Simulation summary

| crystal | space group | system | theory | remark | result |
|---|---|---|---|---|---|
| TaTi$_{2}$SnS$_{8}$ | C2/m, No. 12 | neutral sulfur vacancy defect (Vac$_{S}$) (site 3 of 4), 24-site supercell | rVV10 | - | density of states N(E) averaged over approximately E$_{F}$ ± 0.4 eV 0.448 states/eV per atom |
| TaSeS | Pm | - | vdW-DF-cx | doubtful: the cells may differ in a second way, such as a distortion that only some of them made, so their differences needn't come from the stated change | density of states N(E) averaged over approximately E$_{F}$ ± 0.4 eV 0.525 states/eV per atom |
| Y$_{2}$Ni$_{4}$CuP$_{3}$ | P-4m2, No. 115 | neutral phosphorus vacancy defect (Vac$_{P}$) (4-fold site), 40-site supercell | r2SCAN meta-GGA | - | density of states N(E) averaged over approximately E$_{F}$ ± 0.4 eV 0.564 states/eV per atom |
| ScPd$_{7}$As$_{2}$ | I4/mmm, No. 139 | neutral arsenic vacancy defect (Vac$_{As}$), 30-atom cell, chemical potentials of the pure elements | PET-MAD-S 1.6 (machine-learned potential) | - | formation energy 1.91 eV |